formula, symmetry, method, result
Nb2Rh5Pt5, C2/m, r2SCAN, "ε″ (interband, 3 eV) 26; ε″ (interband, 5 eV) 6.8"
Ca3Mg2, "P4/mbm, #127", r2SCAN, unscreened plasma energy of the conduction electrons 4.52 eV; minimum unscreened plasma energy over polarizations 4.42 eV; lowest plasmon energy 9.31 eV; quasi-static Q_LSPR (−ε_1/ε_2) at 633 nm 3.0; opaque-surface solar absorptance α_sol 18 %; luminous transmittance of a 10 nm thick film 65 %